Simulation summary

Task: estimate the r2SCAN+U result for V3O5 (space group P-1).
Answer: hole mass (at 17° from [110]) 2.7 m_e, hole mass (at 9° from the normal to the ab plane) 4.3 m_e and hole mass (at 13° from [1−10]) 5.5 m_e

Task: estimate the r2SCAN+U result for WMnSr₂O₆ (space group C2/m, no. 12).
Answer: hole mass (at 12° from the normal to the bc plane) 4.6 m_e, hole mass (at 12° from c) 6.1 m_e and hole mass (along b) 8.0 m_e

Task: estimate the r2SCAN result for Cm₂O₂(CO₃) (space group Cmcm, no. 63).
Answer: hole mass (along b) 9.3 m_e, hole mass (along c) 11 m_e and hole mass (along a) 16 m_e

Task: estimate the r2SCAN+rVV10 result for Hf(SO₄)₂·4H₂O (space group Fddd, no. 70).
Answer: hole mass (along c) 5.7 m_e, hole mass (along b) 6.2 m_e and hole mass (along a) 7.1 m_e

Task: estimate the r2SCAN+rVV10 result for AcPb₂KCl₈ (space group Pmmm, no. 47).
Answer: hole mass (along a) 1.6 m_e, hole mass (along b) 1.6 m_e and hole mass (along c) 1.9 m_e

Task: estimate the r2SCAN result for nitratine (NaNO3) (space group R-3c).
Answer: hole mass (in the ab plane) 5.8 m_e

Task: estimate the r2SCAN+rVV10 result for C₄H₆N₄O₈ (space group P1̄, no. 2).
Answer: hole mass (at 21° from the normal to the ac plane) 8.1 m_e, hole mass (along [101]) 14 m_e and hole mass (at 24° from the normal to the bc plane) 34 m_e

Task: estimate the r2SCAN+rVV10 result for Cm₄O₃Br₄ (space group Pmm2, no. 25).
Answer: hole mass (along b) 1.9 m_e and hole mass (along a) 2.4 m_e

Task: estimate the r2SCAN result for YTlK₂F₆ (space group R3, no. 146).
Answer: hole mass (in the ab plane) 3.2 m_e and hole mass (along c) 3.0 m_e

Task: estimate the r2SCAN+rVV10 result for PuHCl₅ (space group C2/c, no. 15).
Answer: hole mass (at 2° from the normal to the bc plane) 4.3 m_e, hole mass (at 2° from c) 12 m_e and hole mass (along b) 16 m_e

Q: What does r2SCAN+rVV10 give for SnMg₂Br₆ (space group P3̄1m, no. 162)?
A: The hole mass (in the ab plane) is 2.0 m_e and the hole mass (along c) is 1.2 m_e.

Q: What does r2SCAN+rVV10 give for C₁₆H₁₈ClNO₃ (space group P1̄, no. 2)?
A: The hole mass (at 2° from a) is 1.2 m_e and the hole mass (at 4° from the normal to the ac plane) is 32 m_e.

Q: What does r2SCAN give for Th2N2Se (space group P-3m1)?
A: The hole mass (in the ab plane) is 0.68 m_e.

Task: estimate the r2SCAN result for Ba3SiO3(PO4)(OH) (space group C2).
Answer: hole mass (along b) 2.1 m_e and hole mass (along c) 3.5 m_e

Q: What does r2SCAN+U give for CrZnO₃ (space group C2/c, no. 15)?
A: The hole mass (normal to the ab plane) is 1.1 m_e, the hole mass (along a) is 7.9 m_e and the hole mass (along b) is 17 m_e.

Q: What does r2SCAN give for melilite-type Be₂Gd₂GeO₇?
A: The hole mass (in the ab plane) is 22 m_e and the hole mass (along c) is 8.4 m_e.

Task: estimate the r2SCAN+rVV10 result for Sn₂SrTe₃ (space group Pmc2₁, no. 26).
Answer: hole mass (along c) 0.32 m_e, hole mass (along b) 0.57 m_e and hole mass (along a) 1.4 m_e

Task: estimate the r2SCAN result for gamma-disodium molybdate.
Answer: hole mass (along b) 4.5 m_e, hole mass (along c) 4.6 m_e and hole mass (along a) 15 m_e

Task: estimate the r2SCAN+rVV10 result for C₉H₁₄Cl₂OTi (space group P2₁, no. 4).
Answer: hole mass (at 22° from the normal to the bc plane) 5.2 m_e, hole mass (at 8° from [10−1]) 13 m_e and hole mass (along b) 25 m_e

Q: What does r2SCAN+rVV10 give for Ca₃Sb₂Te₂S₄ (space group R3̄m, no. 166)?
A: The hole mass (in the ab plane) is 1.5 m_e and the hole mass (along c) is 1.4 m_e.

Task: estimate the r2SCAN+rVV10 result for SnCdNa₂Se₂S₂ (space group C2, no. 5).
Answer: hole mass (along b) 1.3 m_e, hole mass (at 4° from a) 1.4 m_e and hole mass (at 4° from the normal to the ab plane) 2.1 m_e

Task: estimate the r2SCAN result for TlPuO₅As (space group C2/c, no. 15).
Answer: hole mass (along c) 2.0 m_e

Task: estimate the r2SCAN result for LaNbO₄ (lanthanum orthoniobate) (space group P2/c, no. 13).
Answer: hole mass (at 39° from c) 1.6 m_e, hole mass (along b) 2.8 m_e and hole mass (at 39° from the normal to the bc plane) 3.0 m_e

Q: What does r2SCAN+rVV10 give for Cs3Pr2TmS6 (space group C2/m)?
A: The hole mass (along a) is 0.79 m_e, the hole mass (along b) is 0.79 m_e and the hole mass (normal to the ab plane) is 4.3 m_e.